Calculated properties

| Formula | Case | Theory | Remark | Transition level (1+/1−) below E$_{c}$ [eV] |
|---|---|---|---|---|
| N on O's site in amorphous InGaZnO4 (cooled at 270 K/ps) | at an O site originally bonded to Zn at 2.00 Å, Zn at 2.00 Å, In at 2.09 Å, Ga at 2.26 Å | HSE06 (relaxed in HSE06) | a learned potential made the glass; not checked against measurements, and a related check on crystals missed; the RPA puts such levels lower in energy; one site in one model; includes a lasting rearrangement of the glass | 0.45 |